Calculated properties

Crystal, Symmetry, Case, Functional, Result
Si3N4, -, "recoiling Si atom, β-Si3N4 structure, bonded to 4 N, 182-atom cell at 0 K, kicked about 3° off [11-20], 25° from pointing at a bonded neighbour, on a line that passes 0.7 Å from the N atom 1.6 Å ahead", r2SCAN molecular dynamics, peak displacement of the struck atom (39.1 eV recoil) 2.57 angstrom; peak displacement of the struck atom (42.8 eV recoil) 2.74 angstrom
SiC, P63mc, "recoiling Si atom, 4H polytype, on one of the polytype's inequivalent sites, bonded to 4 C, 192-atom cell at 0 K, kicked along [0.71 0.07 -0.78 1], 22° from pointing at a bonded neighbour, on a line that passes 0.7 Å from the C atom 1.8 Å ahead", r2SCAN molecular dynamics, peak displacement of the struck atom (42.8 eV recoil) 2.74 angstrom; peak displacement of the struck atom (51.4 eV recoil) 2.93 angstrom; peak displacement of the struck atom (61.6 eV recoil) 3.17 angstrom; peak displacement of the struck atom (67.5 eV recoil) 4.37 angstrom; peak displacement of the struck atom (74 eV recoil) 4.54 angstrom
GaAs, F-43m, "recoiling As atom, bonded to 4 Ga, 144-atom cell at 0 K, kicked about 3° off [-1-1-1], 3° from pointing at a bonded neighbour, on a line that passes 0.1 Å from the Ga atom 2.5 Å ahead", r2SCAN molecular dynamics, peak displacement of the struck atom (6.91 eV recoil) 0.79 angstrom; peak displacement of the struck atom (8.29 eV recoil) 0.94 angstrom; peak displacement of the struck atom (9.95 eV recoil) 0.89 angstrom; peak displacement of the struck atom (10.9 eV recoil) 0.92 angstrom; peak displacement of the struck atom (11.9 eV recoil) 0.94 angstrom
AlN, P63mc, "recoiling N atom, wurtzite structure, bonded to 4 Al, 192-atom cell at 0 K, kicked about 3° off [000-1], 3° from pointing at a bonded neighbour, on a line that passes 0.1 Å from the Al atom 1.9 Å ahead", r2SCAN molecular dynamics, peak displacement of the struck atom (106 eV recoil) 2.19 angstrom; peak displacement of the struck atom (117 eV recoil) 2.19 angstrom; peak displacement of the struck atom (128 eV recoil) 1.82 angstrom